DFT results

Task: estimate the r2SCAN result for the (100) surface of Sc2PdZn6 [C2/m] (9.0 Å film).
Answer: average distance from each atom to its closest neighbor 2.547 Å, height difference between the highest and lowest nuclei in the film 7.274 Å and closest atom–atom distance 2.450 Å

Q: What does r2SCAN give for VSe₂H [R3m]?
A: The computed smallest direct gap is 1.812 eV.